## vacuum-separated ZrO2 (110) slab containing 8 cation planes and constructed from the cubic structure (space group Fm-3m), with 3 adsorbed H2O per face in a 36 Å² surface unit cell
r²SCAN+rVV10 results
remark: not checked against measurements; the film left that phase as it relaxed, and what it became depends on the search; some molecules are loosely bound and turn easily; sensitive to the arrangement of H; the k-mesh can miss a band edge
ionization potential (IP) at the face with the higher vacuum level: 7.18 eV
surface ionization potential on the side where the vacuum level lies lower: 5.92 eV
EA (higher-vacuum-level surface): 2.64 eV
E_vac − E_CBM on the side where the vacuum level is lower: 1.38 eV

## a free-standing (011) film of 8 cation layers cut from polar orthorhombic (Pca21) Hf0.5Zr0.5O2, polar axis c, Hf and Zr in alternate planes, at -3% biaxial strain, bare
HSE06 on r²SCAN+rVV10 geometries results
remark: not checked against measurements; it may have no barrier to the lower form; only metastable; the k-mesh can miss a band edge
ionization potential (IP) on the positive-polarization side: 5.59 eV
IE of the P⁻ face: 7.23 eV
E_vac − E_CBM at the positive polar face: 2.83 eV
depth of the conduction band minimum below the vacuum level of the negative polar face: 4.47 eV
computed band-gap energy (counting any surface states): 2.8 eV

## t-HfO2 (001) slab in vacuum (P42/nmc, 6 cation layers), NH3 adsorbed on both surfaces at 1 per 25 Å² each, indexed to lattice parameters 3.6, 3.6 and 5.2 Å
HSE06 on r²SCAN+rVV10 geometries results
remark: not checked against measurements; the film left that phase as it relaxed, and what it became depends on the search; sensitive to the arrangement of H; the k-mesh can miss a band edge
average ionization potential of the two surfaces: 5.98 eV